Computed values

clean (100) surface of TiN, reaction Ru(tmm)(CO)3 → Ru(tmm)(CO)2* + CO* (Ru(tmm)(CO)3 = tricarbonyl(trimethylenemethane)ruthenium) at a full inhibitor layer of 1-octanethiol (bound by OctSH → C8H17S* + ½ H2; 5.6 per nm²), less one molecule per cell,, A = 1.78 nm² per cell / rev-vdW-DF2//r2SCAN+rVV10 (remark: not checked against measurements; a higher saddle may lie on the way; from a constrained structure, not a true saddle; its electronic state is in doubt; the reference layer relaxed to a lower form) / transition-state energy relative to the adsorbed state: 2.81 eV
amorphous SiO2 with 4.1 OH per 100 Å² of surface, reaction O-H* + RuO4 → O-RuO3(OH)* at a full inhibitor layer of (dimethylamino)dimethyl(octyl)silane (bound by SiMe2(nOct)(NMe2) + H* → SiC10H23* + C2H7N; 2.8 per nm²), A = 1.45 nm² per cell / rev-vdW-DF2//r2SCAN+rVV10 (remark: not checked against measurements; an unconfirmed saddle; one patch of a glass that a learned potential made; the slab has a lower form) / ΔE‡ relative to the separated reactants: 1.50 eV / transition-state energy relative to the adsorbed state: 1.98 eV / ΔETS, inhibited minus uninhibited surface, each at its best site: 0.79 eV
clean (001) surface of C54-TiSi2, MoO2Cl2 adsorbed on a full inhibitor layer of bis(dimethylamino)dimethylsilane (bound by SiMe2(NMe2)2 → SiC4H12N* + C2H6N*; 1.3 per nm²), A = 1.57 nm² per cell / transition-state theory on optB88-vdW//r2SCAN+rVV10 (remark: not checked against measurements; the slab has a lower form; with estimated vibrations) / Arrhenius parameter Ea of molecular desorption at 400 °C: 4.50 eV / 250 °C rate constant for desorption as the intact molecule, as log10(k/s⁻¹): -25.5 / 400 °C rate constant for desorption as the intact molecule, as log10(k/s⁻¹): -15.8 / 550 °C rate constant for desorption as the intact molecule, as log10(k/s⁻¹): -9.7
clean (111) facet of Cu, reaction [C5H4N]* + Ru(chd)(CO)3 → [C5H4N]Ru(chd)(CO)2* + CO (Ru(chd)(CO)3 = tricarbonyl(1,3-cyclohexadiene)ruthenium) at a full inhibitor layer of pyridine (bound by pyridine → C5H4N* + ½ H2; 4.7 per nm²), less one molecule per cell,, surface cell area 1.48 nm², p = 10 Pa / transition-state theory on r2SCAN+rVV10 (remark: not checked against measurements; from a constrained structure, not a true saddle; the final products' energy is unknown; with estimated vibrations) / common logarithm of the net per-site reaction rate in s⁻¹ at 150 °C, competition from other reactions ignored: -32.6 / common logarithm of the net per-site reaction rate in s⁻¹ at 250 °C, competition from other reactions ignored: -26.4 / common logarithm of the net per-site reaction rate in s⁻¹ at 350 °C, competition from other reactions ignored: -22.1
bare W(110), reaction Hf(NMe2)4 → C8H23HfN4* + H* (by C-H scission; Hf(NMe2)4 = tetrakis(dimethylamido)hafnium) at a full inhibitor layer of acetone (bound by acetone → C3H5O* + ½ H2; 4.7 per nm²), less one molecule per cell,, 1.48 nm² cell / r2SCAN+rVV10 / atoms-in-molecules (AIM) charge of the reacting W atom at the transition state: 0.27 e / atoms-in-molecules (AIM) charge of the reacting C atom at the transition state: 0.24 e / atoms-in-molecules (AIM) charge of the reacting H atom at the transition state: -0.24 e
amorphous HfO2 with 6.7 OH per nm², carrying the product of O-H* + MoO2Br2 → O-MoO2Br* + HBr, reaction MoO2Br* + H2 → MoHOBr(OH)*, surface cell area 1.19 nm², p = 10 Pa / transition-state theory on r2SCAN+rVV10 (remark: not checked against measurements; one patch of a glass that a learned potential made; with estimated vibrations) / log10 of the frequency factor for reaction of the adsorbed molecule in s⁻¹ at 250 °C: 10.2 / common logarithm of the forward reaction rate coefficient (per second, from the adsorbed state) at 250 °C: -3.6
amorphous Si3N4 with 4.3 NH2 and 4.3 NH per nm², reaction C9H22NO3Si* → C9H20O3Si + NH2* at a full inhibitor layer of (3-aminopropyl)triethoxysilane (bound by APTES → SiC9H22NO3* + H*; 1.7 per nm²), 1.16 nm² cell / rev-vdW-DF2//r2SCAN+rVV10 (remark: r2SCAN+rVV10 missed its lab check on layers' densities and losses; its edge-sharing tetrahedra may be unusually reactive; one patch of a glass that a learned potential made; the slab has a lower form) / barrier height: 2.76 eV / reaction energy excluding product desorption: 0.55 eV / energy change of reaction, with the gaseous product released from the surface: 1.61 eV / E_des of the gaseous product: 1.06 eV
wurtzite CoO(0001) with 5.7 bridging OH per nm² (a model of cobalt's native oxide), carrying the product of Mo(CO)6 → Mo(CO)5* + CO, reaction Mo(CO)5* + H2 → Mo(CO)4(H2)* + CO, A = 1.40 nm² per cell / rev-vdW-DF2//r2SCAN+rVV10 (remark: not checked against measurements; this method nearly closes the oxide's gap) / ΔEr for forming the adsorbed products from the non-interacting reactants: 0.20 eV / energy of the separated products relative to the separated reactants: 1.12 eV / E_des of the gaseous product: 0.92 eV
clean (0001) facet of Ru, H2O adsorbed on a full inhibitor layer of 1,3-dimethylimidazol-2-ylidene (bound by IMe → C5H7N2* + ½ H2; 3.8 per nm²), A = 1.57 nm² per cell / r2SCAN+rVV10 / Δμz of the cell on adsorption, with z along the outward normal and positive meaning positive end outward: -0.27 e Å / ΔWF upon adsorption: 0.31 eV / ZPVE contribution to the adsorption energy: 0.07 eV / harmonic adsorption entropy at 250 °C and 1 bar: -127 J/(mol K)
hydroxylated rutile SnO2(110) surface, terminal OH density 4.7 nm⁻² and bridging OH density 4.7 nm⁻², MoO2Cl2 adsorbed on a full inhibitor layer of (dimethylamino)trimethylsilane (bound by SiMe3(NMe2) + H* → SiC3H9* + C2H7N; 2.3 per nm²), A = 1.29 nm² per cell / r2SCAN+rVV10 (remark: sensitive to the slab's thickness) / shortest molybdenum–hydrogen distance, from the molecule to an inhibitor: 2.99 Å / vertical distance of the precursor's Mo above the undisturbed layer's highest heavy atom: 1.6 Å / adsorbate net charge from Bader analysis: -0.02 e